| Compound | Theory | Remark | E_TS − E_IS, with the adsorbed reactant as initial state [eV] | Energy of the activated complex relative to the reactant in the gas phase [eV] |
|---|---|---|---|---|
| reaction HBr* → Br* + H* on Si/Ti-terminated C54-TiSi2(131) (axes a < b < c) | r2SCAN+rVV10//rev-vdW-DF2 | the same calculation in rev-vdW-DF2 missed its lab check; the saddle is mainly another motion than the bond's breaking | 0.02 | -0.20 |
| reaction Mo(C6H6)(CO)3* → Mo(cyclo[CCHCHCHCHCH])(CO)3* + H* on Mo(110) | RPBE//rev-vdW-DF2 | it probably has a faster way to split | 1.18 | -1.49 |